Simulation summary

DFT (r2SCAN) predicts that the Mo$_\text{Nb}$ defect in trigonal LiNbO$_3$ (remark: the spin is unsure) has a local moment on the Mo atom (charge -2, in its PAW sphere) of 2.07 μB. DFT (r2SCAN) predicts that interstitial Mo in α-Al2O3 (space group R-3c) (remark: the spin is unsure; a lower state may be missing) has a local moment on the Mo atom (charge +1, in its PAW sphere) of 0.83 μB. DFT (r2SCAN) predicts that Mo on Y's site in cubic Y2O3 (space group Ia-3) (on the 8a site with 6 O neighbours at a mean 2.28 Å) (remark: the spin is unsure) has a local moment on the Mo atom (charge +1, in its PAW sphere) of 1.70 μB, a local moment on the Mo atom (charge 0, in its PAW sphere) of 2.54 μB and a local moment on the Mo atom (charge -1, in its PAW sphere) of 2.13 μB. DFT (r2SCAN) gives the Mo$_\text{i}$ defect in monoclinic HfO$_2$ (remark: the spin is unsure; a lower state may be missing) a local moment on the Mo atom (charge +5, in its PAW sphere) of 0.70 μB, a local moment on the Mo atom (charge +3, in its PAW sphere) of 0.71 μB, a local moment on the Mo atom (charge +2, in its PAW sphere) of 1.61 μB and a local moment on the Mo atom (charge +1, in its PAW sphere) of 0.81 μB.